DFT results

Task: estimate the PBEsol result for the band of the Hf-O stretch of OH bonded to Hf and Zr (one mode per cell) at the reacting site after the step Zr-O-H* + HfCl4 → Zr-O-HfCl3* + HCl (earlier: ZrCl4 binds at O-H and loses Cl as HCl, then H2O replaces the grafted group's Cl with OH, releasing HCl (three times)) on α-cristobalite SiO2(101) with 4.9 single silanols per nm² (1.6 nm² cell) (remark: the product may have lower forms).
Answer: ⟨d⟩ of the stretching bonds 2.159 Å

Task: estimate the PBEsol result for the band of the antisymmetric N-H stretch of NH2 bonded to Hf and Si (one mode per cell) at the reacting site after the step N-Hf(NH2)(NMe2)2* + NH3 → N-Hf(NH2)2(NMe2)* + HNMe2 (earlier: Hf(NMe2)4 binds at N-H and loses NMe2 as HNMe2, then NH3 replaces the grafted group's NMe2 with NH2, releasing HNMe2) on β-Si$_3$N$_4$(0001) with 6.0 NH$_2$/nm² and 6.0 NH/nm² (1.5 nm² cell) (remark: another conformer than in r2SCAN+rVV10; the product may have lower forms).
Answer: ⟨d⟩ of the stretching bonds 1.026 Å

Task: estimate the r2SCAN+rVV10 result for the band of the Si-H stretch of SiH bonded to three Si (the lower in wavenumber of 2 such; 3 modes per cell) at the reacting site after the step Si-H* + Hf(MeCp)2Me(OMe) → Si-Hf(MeCp)2(OMe)* + CH4 on Si(100)-(2×1):H with one H bonded to each Si of every dimer (1.2 nm² cell) (remark: the product may have lower forms).
Answer: ⟨d⟩ of the stretching bonds 1.496 Å and Cartesian harmonic force constant k coupling the two atoms along their bond 15.7 eV/Å²

Task: estimate the PBEsol result for the band of the Ge-O stretch of O bonded to Ge and Mo (one mode per cell) at the reacting site before the step MoO2Cl* → MoO2* + Cl* (earlier: MoO2Cl2 dissociates at its bond to Cl) on clean (100) face of germanium with p(2×2)-ordered buckled dimers (1.3 nm² cell).
Answer: ⟨d⟩ of the stretching bonds 1.908 Å

Q: What does PBEsol give for the band of the symmetric C-H stretch of CH3 bonded to C (mixed with the antisymmetric C-H stretch of CH2 bonded to two C; one mode per cell) at the reacting site after the step O-H* + Ru(EtCp)2 → O-Ru(EtCp)* + EtCpH on OH-terminated α-Al$_2$O$_3$(0001) with 15.3 bridging OH nm⁻² (1.4 nm² cell) (remark: the product may have lower forms)?
A: The ⟨d⟩ of the stretching bonds is 1.104 Å.

Q: What does PBEsol give for the band of the O-H stretch of OH bonded to three Mo (one mode per cell) at the reacting site before the step OH* → O* + H* (earlier: OH is adsorbed alone) on bare molybdenum (110) substrate (1.1 nm² cell)?
A: The ⟨d⟩ of the stretching bonds is 0.975 Å.

Task: estimate the rev-vdW-DF2 result for the band of the O-H stretch of OH bonded to two Hf (3 modes per cell) at the reacting site before the step O-H* + O-Hf(OH)3* → (O)2Hf(OH)2* + H2O (earlier: HfCl4 binds at O-H and loses Cl as HCl, then H2O replaces the grafted group's Cl with OH, releasing HCl (three times)) on hydroxylated monoclinic HfO$_2$(-111) with terminal and bridging OH densities of 2.3 and 2.3 nm⁻² respectively (1.3 nm² cell).
Answer: ⟨d⟩ of the stretching bonds 0.976 Å

Task: estimate the PBEsol result for the band of the C-O stretch of CO bonded to Co and Ir (one mode per cell) at the reacting site after the step CoCp(CO)2 → Co(C5H5)(CO)* + CO* on bare Ir(111) (1.0 nm² cell) (remark: the product may have lower forms).
Answer: ⟨d⟩ of the stretching bonds 1.185 Å

Q: What does rev-vdW-DF2 give for the band of the antisymmetric Mo-F stretch of F bonded to Mo and Ru (mixed with the Ru-F stretch of F bonded to Mo and Ru; skeletal bend at Mo bonded to five F and three Ru; the lower in wavenumber of 2 such; one mode per cell) at the reacting site after the step MoF6 → MoF5* + F* on bare ruthenium (0001) substrate (1.0 nm² cell) (remark: the product may have lower forms)?
A: The ⟨d⟩ of the stretching bonds is 2.118 Å.

Q: What does PBEsol give for the band of the O-H stretch of OH bonded to two Ga (one mode per cell) at the reacting site after the step O-GaMe2* + H2O → O-GaMe(OH)* + CH4 (earlier: GaMe3 binds at O-H and loses Me as CH4) on amorphous InGaZnO4 with 6.9 OH per nm² (1.2 nm² cell) (remark: one small patch, and a learned potential made the glass; the product may have lower forms)?
A: The ⟨d⟩ of the stretching bonds is 0.972 Å.